* Ge$_2$Si$_3$C$_2$ (R3m), As$_\text{Ge}$ defect (site 1 of 4), substituted fraction x = 1/12: HISS average DOS within approximately ±0.4 eV of the Fermi level 0.087 states/eV per atom
* Ti$_2$ZnN (P6$_3$/mmc), B$_\text{N}$ defect, substituted fraction x = 1/8: r²SCAN unit cell dimension a 3.017 Å, lattice parameter c 13.40 Å, average distance from the dopant site to its 6 nearest neighbors 2.125 Å, relative change in volume per atom 1.558 %
* (001)-oriented Pt$_2$Ni surface (I4/mmm), slab thickness = 22.0 Å: GGA-PBEsol surface energy 2.04 J m-2
* ScCu$_2$Al$_3$ (P6/mmm), Hf$_\text{Sc}$ defect, 11.1% Hf-doped: r²SCAN unit cell dimension a 5.201 Å, lattice parameter c 3.977 Å, average distance from the dopant site to its 18 nearest neighbors 3.162 Å, relative change in volume per atom -0.301 %
* Rb$_4$AuBr$_3$ (Cmmm), V$_\text{Br}$[0] defect (site 2 of 2), 32 atoms per supercell, pure elements as reference: GGA-PBEsol formation energy E$_f$ 3.95 eV
* YScTa2O8 (P2): GGA-PBEsol calculated widest band gap in the vicinity of the Fermi level 4.175 eV, calculated energy of the lowest unoccupied state relative to the highest occupied state 4.175 eV
* paraelectric SnPS$_3$, Si$_\text{P}$ defect, substituted fraction x = 1/8: HSE06 calculated widest band gap in the vicinity of the Fermi level 2.356 eV, calculated energy of the lowest unoccupied state relative to the highest occupied state 0.000 eV
* CrPt$_7$ (Fm-3m), Fe$_\text{Pt}$ defect (next to 12 Pt), 14.3% Fe-doped: HSE12 average DOS within approximately ±0.4 eV of the Fermi level 0.418 states/eV per atom, DOS spin polarization near E$_F$ 30.32 %, total spin moment m$_s$ of the cell 9.958 μB, maximum local spin moment 3.877 μB
* Ba$_3$ScBi$_2$O$_9$ (P-3m1), In$_\text{Bi}$ defect, substituted fraction x = 1/4: MS0 (remark: doubtful: the average over energy may be far from the value at the Fermi level itself, and can even change the other way) average DOS within approximately ±0.4 eV of the Fermi level 0.165 states/eV per atom
* chalcopyrite silver aluminum telluride, Ru$_\text{Ag}$ defect, 10% Ru-doped: GGA-PBEsol total spin moment m$_s$ of the cell 3 μB, maximum local spin moment 1.693 μB
* molybdenum ditelluride (P-6m2), 2D slab, thickness of 2 layers: revTPSS ionization potential (IP) 4.97 eV; vs measured: MoTe2 (P63/mmc): ionisation energy = 4.9 eV ((0001) face, photoemission)
* AgSn$_2$ (I4/mmm), C$_\text{i}$[0] defect, 27-atom supercell: HSE06 average DOS within approximately ±0.4 eV of the Fermi level 0.350 states/eV per atom
* WIr5Al4 (P4/mmm): BEEF-vdW (remark: doubtful: it includes the strain energy of another functional's geometry) formation energy per atom -0.79 eV/atom
* FeAs$_4$ (C2/m), S$_\text{As}$ defect (next to 3 As and 1 Fe), substituted fraction x = 1/24: rev-vdW-DF2 (remark: doubtful: it includes the strain energy of another functional's geometry) substitution energy 0.17 eV
* MgCu$_2$ (P6$_3$/mmc), V$_\text{Mg}$[0] defect, copper-rich, 36 atoms/cell: r²SCAN (remark: doubtful) formation energy E$_f$ 1.46 eV
* RbCrS$_2$O$_8$ (P-3), H$_\text{O}$ defect (4-fold site), substituted fraction x = 1/24: r²SCAN total spin moment m$_s$ of the cell 10 μB, maximum local spin moment 2.842 μB
* (100)-oriented Co$_2$Ni surface (I4/mmm), slab thickness = 3.7 Å: GGA-PBEsol surface energy 2.84 J m-2
* TaNb2WSe8 (Imm2): r²SCAN+D3(BJ) unit cell dimension a 3.420 Å, lattice constant b 25.41 Å, lattice parameter c 5.923 Å
* Cs$_3$Ag$_3$P$_2$ (R-3m), Cs$_\text{i}$[0] defect, 32 atoms per supercell, pure elements as reference: LDA (remark: doubtful: it includes the strain energy of another functional's geometry) formation energy E$_f$ 1.12 eV
* (100)-oriented BaZn$_2$Bi$_2$ surface (I4/mmm), slab thickness = 7.5 Å: HSE06 (remark: doubtful: it includes the strain energy of another functional's geometry) surface energy 0.40 J m-2
* Li$_7$TaO$_6$ (R3), Pt$_\text{Li}$ defect (site 1 of 3), substituted fraction x = 1/28: r²SCAN+rVV10 calculated widest band gap in the vicinity of the Fermi level 1.409 eV, calculated energy of the lowest unoccupied state relative to the highest occupied state 1.409 eV
* CuAg$_3$Al$_4$O$_8$ (R-3m): HSE06 atomic volume 10.8 Å^3/atom
* ZrTi2In5 (I4/mmm), (100) surface, 10.6 Å film: HSE06 (remark: doubtful: it includes the strain energy of another functional's geometry) surface energy 1.32 J m-2
* CuPbAsO4 (P-1): GGA-PBEsol atomic volume 15.1 Å^3/atom